{"compound": "Sc3Mo", "space_group": "Pnma", "method": "DFT-r2SCAN", "density of states at the Fermi energy [per eV per atom]": 0.68}
{"compound": "Tl2CdBr3Cl", "space_group": "Immm", "method": "DFT-HSE06", "calculated band gap [eV]": 3.2}
{"compound": "AlGePt4Sc2", "space_group": "Amm2", "method": "DFT-r2SCAN", "calculated SOC-corrected band gap [eV]": 0.00}
{"compound": "Cs2F8Mg3", "space_group": "C2/m", "method": "DFT-r2SCAN", "mean net atomic charge of Cs from Bader analysis [e]": 0.92, "mean net atomic charge of Mg from Bader analysis [e]": 1.79, "mean net atomic charge of F from Bader analysis [e]": -0.90}
{"compound": "HPSr2", "space_group": "P2_1/c", "method": "DFT-HSE06", "calculated smallest direct gap [eV]": 2.45, "calculated SOC-corrected band gap [eV]": 2.31}
{"compound": "CuNbSi2", "space_group": "P4/nmm", "method": "DFT-r2SCAN", "density of states at the Fermi energy [per eV per atom]": 0.15}
{"compound": "AlCu4Ga3Y2", "space_group": "P-4m2", "method": "DFT-r2SCAN", "real permittivity ε′ at 633 nm": -8.7, "imaginary part of the dielectric function at 633 nm": 8.2}
{"compound": "Ag2PdY", "space_group": "Cmcm", "method": "DFT-r2SCAN", "product of resistivity and electron mean free path along the least favourable axis [×10⁻¹⁶ Ω m²]": 32.4}
{"compound": "meridianiite-type MgCrO4·11H2O", "method": "r2SCAN+rVV10 shifted to the HSE06 gap", "RI at 589 nm (vibration direction 36° from b)": 1.57, "principal refractive index at 589 nm (38° from a)": 1.59, "n(589 nm) at 39° from c": 1.60}
{"compound": "IPRa2", "space_group": "R-3m", "method": "DFT-HSE06", "calculated band gap [eV]": 1.9}
{"compound": "SSbY2", "space_group": "R-3m", "method": "r2SCAN+rVV10", "average atomic basin volume of yttrium from Bader analysis [Å^3]": 16.1, "average atomic basin volume of antimony from Bader analysis [Å^3]": 39.0, "average atomic basin volume of sulfur from Bader analysis [Å^3]": 29.0}
{"compound": "Ca2Pd4Ga3Sn", "space_group": "P-4m2", "method": "DFT-r2SCAN", "unscreened plasma energy of the conduction electrons [eV]": 4.80, "smallest eigenvalue of the unscreened plasma frequency tensor [eV]": 3.93, "energy of the lowest plasmon mode [eV]": 12.35, "−Re(ε)/Im(ε) at a wavelength of 633 nm": 1.3, "total solar absorptance of an opaque surface [%]": 28, "light transmittance τv of a 10 nm layer [%]": 39}
{"compound": "PtRhW2", "space_group": "Pmm2", "method": "DFT-r2SCAN", "product of resistivity and electron mean free path along the least favourable axis [×10⁻¹⁶ Ω m²]": 15.0}
{"compound": "CuGe2Hf", "space_group": "P4/nmm", "method": "DFT-r2SCAN", "interband contribution to ε2 at 3 eV": 15, "interband contribution to ε2 at 5 eV": 12}
{"compound": "BiCaCu", "space_group": "P6_3/mmc", "method": "r2SCAN+rVV10", "copper 3d occupation number per atom": 9.8, "Cu 3d-band center vs. EF (occupied states) [eV]": -3.53, "bismuth 6s occupation number per atom": 1.8, "Bi 6s-band center vs. EF (occupied states) [eV]": -11.86, "bismuth 6p occupation number per atom": 4.6, "Bi 6p-band center vs. EF (occupied states) [eV]": -3.26}
{"compound": "Ga4O15Sr6Y2", "space_group": "C2", "method": "DFT-r2SCAN", "energy above the convex hull [meV/atom]": 0.0, "energy of cohesion [eV per atom]": 5.60, "crystal density [g/cm3]": 5.05}